Crystal, Symmetry, System, experiment, Functional, Remark, Result
U3O8, Cmmm, optimized from a Cmmm geometry, -, PBEsol+SOC, doubtful, net magnetization 0.09 μ_B/atom
Ag3In2, Fddd, -, -, DFT-r2SCAN, -, formation energy 0.02 eV per atom
Cr2Te3, R-3, -, "Cr2Te3 (P-31c): ordered moment 2.1 μB (for Cr, neutron diffraction)", AM05, -, average DOS within approximately ±0.2 eV of the Fermi level 0.339 states/eV per atom; spin polarisation of the electronic states near the Fermi level 80.45 %; maximum local spin moment 3.302 μB
PbSe, R3m, -, -, DFT-r2SCAN, -, C11 48.57 GPa; C12 52.08 GPa; C13 6.15 GPa; C33 42.11 GPa; C44 10.02 GPa